{"formula": "In2As2AlP5", "sg": "R3m", "xc": "DFT-PBEsol", "ΔHf [eV/atom]": -0.02}
{"formula": "Hf3Co3GeSi2", "sg": "P-6", "xc": "AM05", "ΔHf [eV/atom]": -0.83}
{"formula": "tin silicide Sn7Si5", "sg": "Cm", "xc": "r2SCAN+rVV10", "remark": "doubtful: it includes the strain energy of another functional's geometry", "ΔHf [eV/atom]": 0.14}
{"formula": "GePb4C", "sg": "P3m1", "xc": "vdW-DF-cx", "ΔHf [eV/atom]": 0.58}
{"formula": "Zn3Bi2S2Cl8", "sg": "C2/m", "xc": "PBE+D3", "remark": "doubtful: it includes the strain energy of another functional's geometry", "ΔHf [eV/atom]": -0.96}
{"formula": "iron arsenide", "sg": "F-43m", "xc": "PET-OMat-S (machine-learned potential)", "ΔHf [eV/atom]": 0.32, "experiment": "FeAs (westerveldite, Pnma): formation enthalpy = -43.51 kJ/mol (298.15 K)"}
{"formula": "intermetallic PtCu", "sg": "Amm2", "xc": "DFT-PBEsol", "ΔHf [eV/atom]": 0.09}
{"formula": "Sc2Mn21C6", "sg": "Fm-3m", "xc": "DFT-PBE", "ΔHf [eV/atom]": -0.07}